First-principles data

* monoclinic Pd5Si2 (C2/c): r²SCAN shear modulus 33 GPa, Young's modulus 93 GPa
* hexagonal HfTi4C4As (P-6m2): r²SCAN shear modulus 132 GPa, Young's modulus 329 GPa
* monoclinic SnIr3Te5 (P2/m): r²SCAN shear modulus 57 GPa, Young's modulus 147 GPa
* trigonal Ca7Cd2Se3S6 (P-3m1): r2SCAN+rVV10 shear modulus 40 GPa, Young's modulus 99 GPa
* hexagonal AlTaN2 (P6_3mc): r²SCAN shear modulus 129 GPa, Young's modulus 335 GPa
* SrSc7In8Te16 (C2/m): r²SCAN shear modulus 23 GPa, Young's modulus 56 GPa
* alpha-Bi2Ti4O11: r²SCAN shear modulus 68 GPa, Young's modulus 172 GPa
* cubic pyrochlore Y2Ge2O7: r²SCAN shear modulus 124 GPa, Young's modulus 312 GPa
* orthorhombic Pt2AlGe (Pmc2_1): r²SCAN shear modulus 63 GPa, Young's modulus 167 GPa
* Sn5Se4 (P21/c): r2SCAN+rVV10 shear modulus 11 GPa, Young's modulus 29 GPa
* FeAsP (P212121): r²SCAN shear modulus 146 GPa, Young's modulus 339 GPa
* orthorhombic YTi2O4 (Cmcm): r²SCAN shear modulus 105 GPa, Young's modulus 268 GPa
* hexagonal Nb3SbSe6 (P6_322): r2SCAN+rVV10 shear modulus 43 GPa, Young's modulus 107 GPa
* rhombohedral Ac4Sb3F3 (R-3m): r²SCAN shear modulus 27 GPa, Young's modulus 71 GPa
* orthorhombic Na3Sr2SbO6 (Fddd): r²SCAN shear modulus 51 GPa, Young's modulus 128 GPa
* tetragonal BaLaTi4As4O2 (P4/mmm): r²SCAN shear modulus 40 GPa, Young's modulus 105 GPa
* K4Li2CaSiAs4 (I-42m): r²SCAN shear modulus 16 GPa, Young's modulus 41 GPa
* Hf5C3Bi2 (I4/mmm): r²SCAN shear modulus 40 GPa, Young's modulus 98 GPa
* trigonal BaBr2 (P-3m1): r2SCAN+rVV10 shear modulus 5 GPa, Young's modulus 14 GPa
* Na3Sc8Zr3S16 (R3m): r²SCAN shear modulus 49 GPa, Young's modulus 120 GPa
* Sc3SbTe3 (I4132): r2SCAN+rVV10 shear modulus 32 GPa, Young's modulus 79 GPa
* monoclinic TmCrO4Cl (C2/m): r²SCAN shear modulus 25 GPa, Young's modulus 70 GPa
* rhombohedral Ba3MgO4 (R-3c): r²SCAN shear modulus 32 GPa, Young's modulus 84 GPa
* tetragonal CdPt4S5 (I-4m2): r2SCAN+rVV10 shear modulus 25 GPa, Young's modulus 70 GPa
* orthorhombic ZrGeSi (Cmcm): PBEsol shear modulus 91 GPa, Young's modulus 222 GPa
* rhombohedral Ga2N (R3m): r²SCAN shear modulus 62 GPa, Young's modulus 158 GPa
* rhombohedral CaNd2Pt2 (R-3): r²SCAN shear modulus 21 GPa, Young's modulus 57 GPa
* monoclinic NaNiCoO4 (C2/m): r2SCAN+U+rVV10 shear modulus 51 GPa, Young's modulus 127 GPa
* NbO(PO4) (P212121): r²SCAN shear modulus 58 GPa, Young's modulus 129 GPa
* hexagonal SrNiO3 (P6_3/mmc): r2SCAN+U shear modulus 81 GPa, Young's modulus 204 GPa
* Ti4WC4N (R-3m): r²SCAN shear modulus 213 GPa, Young's modulus 514 GPa
* tetragonal Mg4UON4 (I4/m): r²SCAN shear modulus 100 GPa, Young's modulus 248 GPa